Computed values

At the ωB97M-V//ωB97X-D3(BJ) level, gaseous Y(EtCp) (name: (ethylcyclopentadienyl)yttrium) shows an Y 4d character of the excess-electron orbital in the relaxed anion of 67 %, a C 2p character of the excess-electron orbital in the relaxed anion of 15 %, a proportion of the added electron's orbital lying outside the occupied shells of the free atoms at the optimized anion geometry of 17 % and an RMS orbital radius of the additional electron in the relaxed negative ion of 1.9 Å.
According to ωB97M-V//ωB97X-D3(BJ), the gas-phase ion-pair formation e⁻ + SnCl3(OAc) → SnCl3⁻ + OAc⁺ (rearranged) + e⁻ (remark: not checked against measurements) has a minimum energy thermochemically required for the reaction at 0 K of 7.20 eV.
According to a collision-limit estimate on ωB97M-V//PBE0-D3(BJ), the gas-phase reaction SeHMe → SeMe + H (remark: not checked against measurements) has an upper-limit estimate of log10(k_∞ / s⁻¹) at T = 200 °C of -18.2, an upper-limit estimate of log10(k_∞ / s⁻¹) at T = 300 °C of -12.3 and an upper-limit estimate of log10(k_∞ / s⁻¹) at T = 400 °C of -8.0.
According to LDA on r2SCAN+rVV10 geometries, a (001)-oriented LaNiO3/P4mm-BaTiO3/LaNiO3 heterostructure with NiO2-terminated electrodes under short-circuit boundary conditions (monodomain ferroelectric of 17 cation planes with BaO terminations, cubic-perovskite-type LaNiO3 epitaxially strained to it, atomically sharp interfaces) (remark: the same calculation in HSE06 missed its lab check; sensitive to spin; a band edge is near the Fermi level in r2SCAN+rVV10, so carriers may spill into the film) has an electron SBH at the interface on the tail side of the polarization vector of 1.61 eV, an electron Schottky barrier height with polarization pointing toward the interface of 1.11 eV, an E_F − E_V at the interface that the polarisation points away from of 0.15 eV and a φ_Bp at the interface where P points from the film into the electrode of 0.64 eV.
At the rev-vdW-DF2//r2SCAN+rVV10 level, pyridine adsorbed on Si(100)-(2×1), with one OH and one H on each dimer, and every OH on the same side of the row (adsorbed without dissociation, 0.85/nm²) (remark: not checked against measurements) shows an adsorption energy, defined as E(adsorbate/surface) − E(surface) − E(free adsorbate) of -0.71 eV.
At the r2SCAN+rVV10 level, zirconium substituted on the hafnium site at the 180° domain wall on (100) in ferroelectric Pca2_1 Hf0.5Zr0.5O2 (with the tetragonal pattern reversed and the polar layers in register, cations ordered in planes that alternate along c, charge 0, defect at (0, 0, 0) of the non-polar parent's cell, one defect per 51 Å² of wall, wall moving with oxygen crossing the cation plane) (remark: not checked against measurements) shows a domain-wall step barrier through the defect, easier direction of 0.061 eV, a barrier to the wall stepping through the defect in the less favourable direction of 0.082 eV, an overall migration barrier of the domain wall past the defect in the easier direction of 0.146 eV, an E_a for domain-wall motion past the defect (overall, hard direction) of 0.152 eV and a barrier to domain-wall motion in the defect-free reference, same wall area of 0.112 eV.
At the optB86b-vdW on r2SCAN geometries level, Li incorporated on the W sublattice (Li_W) in WC [P-6m2] (remark: not checked against measurements) shows an E_sol(Li), μ_Li = E_bulk(Li), μ_W = E_bulk(W) of 4.24 eV.
According to ωB97M-V//ωB97X-D3(BJ), gaseous PdI2 (name: palladium diiodide) has a weight of I-centered 5p orbitals in the vertical-ionization hole orbital of 81 %, a weight of Pd-centered 4d orbitals in the vertical-ionization hole orbital of 18 % and a r.m.s. radius of the orbital that loses an electron on vertical ionisation of 1.9 Å.